DFT results

Task: estimate the vdW-DF-C09 result for LaScB₂O₆ in R-3, No. 148 (uniaxially strained by -1.5% along [11-20]).
Answer: strain energy per atom 0.940 meV atom⁻¹ and applied uniaxial stress (σ > 0 for tension) -2.087 GPa

Q: What does PET-OMAD-S (machine-learned potential) give for InGa₃PAs₃ in Pmm2, No. 25 (uniaxially strained by +1.5% along [010])?
A: The strain energy per atom is 1.440 meV atom⁻¹ and the applied uniaxial stress (σ > 0 for tension) is 1.304 GPa.

Q: What does MACE-MPA-0+D3(BJ) (machine-learned potential) give for InSbSe₃ in R3m, No. 160 (-0.75% (0001) biaxial strain)?
A: The strain energy per atom is 0.842 meV atom⁻¹ and the ⟨σ∥⟩ (tension positive) is -0.715 GPa.

Task: estimate the PBE result for willemite-II Si₃N₄ in I-43d, No. 220 (uniaxially strained by +2.4% along [001]).
Answer: strain energy per atom 4.137 meV atom⁻¹ and applied uniaxial stress (σ > 0 for tension) 5.810 GPa

Q: What does PBE+D3(BJ) give for Bi2Sb4Se2Te7 in C2/m (+2.4% uniaxial strain along [010], other dimensions held)?
A: The strain energy per atom is 4.030 meV atom⁻¹ and the applied uniaxial stress (σ > 0 for tension) is 1.818 GPa.

Q: What does PBE+D4 give for cubic perovskite LaAlO₃ (+1% (111) biaxial strain)?
A: The strain energy per atom is 2.838 meV atom⁻¹ and the ⟨σ∥⟩ (tension positive) is 4.446 GPa.

Task: estimate the PBE result for a two-dimensional structure of GeBiSbTe₄ (biaxially strained in plane by +1%).
Answer: strain energy per atom 1.442 meV atom⁻¹ and average in-plane stress (tensile positive) 0.978 N/m

Task: estimate the PET-OMat-S (machine-learned potential) result for W₂MoSi₆ in C222, No. 21 (+2% (001) biaxial strain).
Answer: strain energy per atom 10.55 meV atom⁻¹ and ⟨σ∥⟩ (tension positive) 5.928 GPa

Task: estimate the PBE result for SnGeSb₄Te₈ in Cm, No. 8 (+2% [001] uniaxial strain, lateral dimensions fixed).
Answer: strain energy per atom 2.156 meV atom⁻¹ and applied uniaxial stress (σ > 0 for tension) 0.939 GPa

Q: What does PET-OMAD-S (machine-learned potential) give for WCoSi in Amm2, No. 38 (uniaxially strained by +1.6% along [010])?
A: The strain energy per atom is 3.146 meV atom⁻¹ and the applied uniaxial stress (σ > 0 for tension) is 5.087 GPa.

Task: estimate the PET-MAD-S 1.6+D3(BJ) (machine-learned potential) result for In₂GaP₂As in Imm2, No. 44 ((001)-plane biaxial strain: +1.5%, cell clamped out of plane).
Answer: strain energy per atom 4.836 meV atom⁻¹ and ⟨σ∥⟩ (tension positive) 2.053 GPa

Task: estimate the PBE result for orthorhombic perovskite ScAlO₃ (+2.4% (001) biaxial strain).
Answer: strain energy per atom 12.75 meV atom⁻¹ and ⟨σ∥⟩ (tension positive) 8.927 GPa